Crystal	Case	Method	Remark	Initial-state O 1s core-level shift (CLS) from the mean O binding energy in the defect-free film [eV]	O 1s binding energy shift in the initial-state approximation, relative to the same atom without the defect [eV]
amorphous phase of InGaZnO$_4$ (3 K/ps quench)	O atom (bonded to 2 In and 1 Ga; to 1 In, 2 Ga and 1 Zn without the defect; 1.65 Å from the defect) at an O vacancy (charge +2; the missing O was bonded to 3 In; nearest metals In at 1.9 Å, In at 2.3 Å, In at 2.3 Å, Ga at 3.0 Å and Ga at 3.5 Å)	DFT-r2SCAN	not checked against measurements; a learned potential made the glass; without the cell's charged background, about 0.2 eV higher per unit of positive charge; with the core hole its sign may differ	-0.10	0.26